First-principles data

crystal	case	theory	remark	square root of the second central moment of the full EPR spectrum due to In, Ga and H hyperfine interactions [mT]	standard deviation of the full EPR spectrum due to In, Ga and H hyperfine splittings excluding the largest-contributing nucleus [mT]	fractional spin participation ratio in a supercell of approximately 170 atoms
amorphous InGaZnO4	O vacancy holding one H (charge 0; as H on metal; the missing O was bonded to 3 In and 1 Zn; nearest metals In at 2.1 Å, Zn at 2.3 Å, In at 2.5 Å, In at 2.8 Å and Ga at 3.0 Å)	LAK on r²SCAN geometries	not checked against measurements; a learned potential made the glass; this form is never the stable one in HSE06	707.3	12.4	0.029